1. interstitial molecular H2 in amorphous In2O3, averaged over sites bordering voids: r2SCAN (remark: a learned potential made the glass; not checked against measurements) lowest single-hop barrier (charge 0, H2 moves to another place) 0.70 eV
2. interstitial fluorine in low-density amorphous InGaZnO4 (4.75 g/cm³), average over sites: r2SCAN (remark: a learned potential made the glass; not checked against measurements; a lower hop is often missed; one hop doesn't show how mobile it is) lowest single-hop barrier (charge -1, F moves to another place) 0.88 eV
3. interstitial H in amorphous In-Ti oxide (In:Ti = 5:1), mean over 3 sites with 2 In + 1 Ti around the hydroxyl's O: HSE06 (remark: a learned potential made the glass; not checked against measurements) lowest single-hop barrier (charge +1, the proton moves to another O) 0.76 eV